{"formula": "Al₂As₂BP", "sg": "No. 156", "case": "(112̄0) surface, 9.4 Å thick", "xc": "HSE06", "calculated smallest direct gap [eV]": 1.296}
{"formula": "Se₄TeV", "sg": "No. 2", "case": "2D sheet, number of layers: 1", "xc": "r2SCAN+rVV10", "calculated smallest direct gap [eV]": 0.292}
{"formula": "FSeY", "sg": "No. 194", "xc": "r²SCAN", "calculated smallest direct gap [eV]": 3.049}
{"formula": "HgRbSbSe₃", "sg": "No. 14", "case": "(001) surface, 8.4 Å thick", "xc": "HISS", "calculated smallest direct gap [eV]": 2.710}
{"formula": "Lu₂O₂Se", "sg": "No. 164", "case": "(112̄0) surface, 5.6 Å thick", "xc": "PBEsol+D3", "calculated smallest direct gap [eV]": 1.616}
{"formula": "As₃Ga₅PSb", "sg": "No. 44", "case": "(010) surface, 4.0 Å thick", "xc": "LDA", "calculated smallest direct gap [eV]": 0.997}
{"formula": "Ba₂O₄Si", "sg": "No. 11", "case": "(010) surface, 14.2 Å thick", "xc": "HSE06", "calculated smallest direct gap [eV]": 4.807}
{"formula": "AgBS₂", "case": "(100) slab, ca. 13 Å thick, in the ordered crystal's own setting", "xc": "SCAN+rVV10", "calculated smallest direct gap [eV]": 1.734}
{"formula": "AsIrSb", "sg": "No. 14", "case": "(100) surface, 11.6 Å thick", "xc": "HSEsol", "calculated smallest direct gap [eV]": 0.497}
{"formula": "Hg₃Se₄Sn", "sg": "No. 31", "case": "(010) surface, 15.0 Å thick", "xc": "HISS+SOC", "calculated smallest direct gap [eV]": 1.625}
{"formula": "RaCa2Sb2", "sg": "P-3m1", "case": "(11-20) surface, 10.3 Å film", "xc": "HISS+SOC", "calculated smallest direct gap [eV]": 1.827}
{"formula": "LiO₂", "sg": "No. 61", "case": "(001) surface, 11.0 Å thick", "xc": "r²SCAN", "calculated smallest direct gap [eV]": 0.577}
{"formula": "Pb₃S₄Sn", "sg": "No. 12", "xc": "HSE06", "calculated smallest direct gap [eV]": 0.545}
{"formula": "Br₂ClTl₃", "sg": "No. 71", "xc": "HSE06", "calculated smallest direct gap [eV]": 3.082}
{"formula": "CuGeAsS", "sg": "R3m", "case": "(11-20) surface, 3.8 Å film", "xc": "HSE12s", "calculated smallest direct gap [eV]": 1.799}
{"formula": "GeTe₂", "case": "(001) slab, ca. 12 Å thick, outermost tellurium exchanged for sulfur", "xc": "HSE06", "calculated smallest direct gap [eV]": 0.931}